When tricarbonyl(2,3-dimethylbutadiene)ruthenium adsorbed on β-Si3N4(0001) with 6.0 F and 6.0 NH per nm² (molecularly adsorbed at 0.67 per nm²) is calculated with HSE06-D3//r²SCAN+rVV10 (remark: not checked against measurements), the adsorption energy (negative if bound) is -0.64 eV. We ran r²SCAN on P on Hf's site in monoclinic HfO2 (P21/c) (charge -1, C1 symmetry) and found that its mean P–O distance (defect P to 3 O neighbours) is 1.667 Å and its net spin magnetic moment is 0 μ_B. We ran B2GP-PLYP-D3(BJ)//ωB97X-D3(BJ) on gaseous SiH3(OPh) (name: (phenoxy)silane) (remark: not checked against measurements; the ion is at best metastable) and found that its adiabatic electron affinity is -0.80 eV and its E(neutral) − E(anion) at the anion's equilibrium geometry is 1.29 eV. We ran r²SCAN+rVV10 on a vacuum-separated ZrO2 (001) slab containing 6 cation planes and constructed from the antipolar orthorhombic structure (space group Pbca) (bare slab, Miller indices for a 10.1 × 5.3 × 5.1 Å cell) (remark: not checked against measurements) and found that its surface energy σ (mean of both faces) is 2.02 J m-2, its ΔE vs. bulk monoclinic (P21/c) is 578.5 meV per cation, its parent bulk phase energy with the monoclinic (P21/c) bulk set to zero is 21.0 meV per cation and its abs(E_vac(top face) − E_vac(bottom face)) is 0.00 eV.